DFT results

HSE06+D3 run on ScBr2I (C2/m), +2.4% equibiaxial strain in (001), other strain components zero finished: calculated smallest direct gap = 3.953 eV, hole mass (harmonic mean over directions) = 0.892 m_e, energy relative to the unstrained cell = 5.104 meV/atom, mean in-plane stress, positive in tension = 0.988 GPa